r2SCAN+SOC gives the neutral Sn vacancy (next to 3 Au and 3 Cu) in CoAu2CuSn4 (#156) (32-atom host supercell, chemical potentials taken from the elemental phases) (remark: doubtful: it includes the strain energy of another functional's geometry) a defect formation energy of 1.3 eV.

MS0 gives a neutral Cu interstitial defect in Na2CdSnCl6 (#146) (30-atom host supercell, chemical potentials taken from the elemental phases) (remark: doubtful: it includes the strain energy of another functional's geometry) a defect formation energy of 2.2 eV.

LDA gives a neutral Sn-on-S antisite (site 9 of 9) in TiSn4S9Se (P1) (30-atom cell, from the pure elements) (remark: doubtful: it includes the strain energy of another functional's geometry) a defect formation energy of 1.1 eV.

PBEsol gives a neutral Nb vacancy in TiNbAlC (P-3m1) (32-atom cell, from the pure elements) a defect formation energy of 4.5 eV.

GAM gives neutral Te on the Cd site in CdZn3S2Te2 (#6) (32-atom host supercell, chemical potentials taken from the elemental phases) (remark: doubtful: it includes the strain energy of another functional's geometry) a defect formation energy of 2.5 eV.

rVV10 predicts that a neutral Nb-on-Te antisite (site 1 of 2) in NbW3Se6Te2 (P3m1) (36-atom cell, from the pure elements) has a defect formation energy of 2.5 eV.

optPBE-vdW predicts that a neutral Fr vacancy in FrNbOBr4 (C2) (35-atom cell, from the pure elements) (remark: doubtful: it includes the strain energy of another functional's geometry) has a defect formation energy of 4.5 eV.

PBEsol gives a neutral Al-on-Zn antisite in Mg5Zn4Al4 (P-1) (26-atom cell, from the pure elements) a defect formation energy of 0.4 eV.

HSE06 gives the neutral Ga vacancy (5-fold site) in SrRhGa6 (#123) (32-atom host supercell, chemical potentials taken from the elemental phases) (remark: doubtful: it includes the strain energy of another functional's geometry) a defect formation energy of 1.3 eV.

PBEsol predicts that the neutral Co vacancy in CrCo3 (#194) (cobalt-rich, 24 atoms/cell) (remark: doubtful) has a defect formation energy of 2.3 eV.

optB88-vdW predicts that a neutral I vacancy in HPbOI (C2/m) (32-atom cell, from the pure elements) (remark: doubtful: it includes the strain energy of another functional's geometry) has a defect formation energy of 3.3 eV.

r2SCAN-L predicts that the neutral Ni vacancy in BaCa2LaNi (#123) (30-atom host supercell, chemical potentials taken from the elemental phases) (remark: doubtful: it includes the strain energy of another functional's geometry) has a defect formation energy of 0.6 eV.

GAM gives neutral In on the Y site (site 2 of 2) in YIn3 (#12) (indium-rich, 36 atoms/cell) (remark: doubtful: it includes the strain energy of another functional's geometry) a defect formation energy of 0.5 eV.

HSE06 gives a neutral O interstitial defect in ordered In0.75Al0.25N (#38) (32-atom host supercell, chemical potentials taken from the elemental phases) (remark: doubtful: it includes the strain energy of another functional's geometry) a defect formation energy of -0.3 eV.

PET-MAD-S 1.6 (machine-learned potential) predicts that neutral interstitial Ge in Sr2IrPt3Ge4 (#115) (30-atom host supercell, chemical potentials taken from the elemental phases) has a defect formation energy of 2.4 eV.

PET-OMat-S (machine-learned potential) predicts that a neutral H interstitial defect in ScCu8Sn3 (#156) (36-atom host supercell, chemical potentials taken from the elemental phases) has a defect formation energy of 0.2 eV.